DFT results

According to rVV10, Au2AsPSe8 (P1) has a bulk modulus B0 of 19 GPa.
Measurements on unstrained ZnTe (F-43m) find a density of 5.72 g/cm³. Measurements on unstrained ZnTe (wurtzite, P63mc) find a = 4.31, c = 7.09 Å (298 K). At the r²SCAN level, hexagonal ZnTe (P63mc) (+4.5% uniaxial strain along [0001]) shows an a of 4.277 Å, a c-axis lattice parameter of 7.414 Å, a calculated density of 5.456 g cm⁻³, a nearest-neighbor distance averaged over all atoms of 2.658 Å, a shortest center-to-vertex distance in the Te coordination polyhedron of 2.658 Å and a first-shell Te bond distance (max.) of 2.724 Å.